First-principles data

Formula, Space group, Method, Harmonic mean of the directional hole effective masses [m_0]
MgBeSi2AsP3, P1, optB86b-vdW, 0.351